First-principles data

| Compound | Space group | Case | Functional | Remark | Result |
|---|---|---|---|---|---|
| AlN | - | Si incorporated on the Al sublattice paired with Ca incorporated on the Al sublattice (SiAl–CaAl), charge 0 | DFT-r2SCAN | such values missed their lab check, which had only other elements | initial-state Al 2p core-level binding energy shift relative to the pristine crystal for an atom 4.8 Å from the defect center -0.34 eV |
| α-Al2O3 | R-3c | O vacancy defect paired with Ca incorporated on the Al sublattice (VO–CaAl), charge +1 | DFT-r2SCAN | such values missed their lab check, which had only other elements | initial-state Al 2p core-level binding energy shift relative to the pristine crystal for an atom 2.5 Å from the defect center 0.55 eV; initial-state Al 2p core-level binding energy shift relative to the pristine crystal for an atom 2.6 Å from the defect center 0.75 eV; initial-state Al 2p core-level binding energy shift relative to the pristine crystal for an atom 2.7 Å from the defect center 0.77 eV |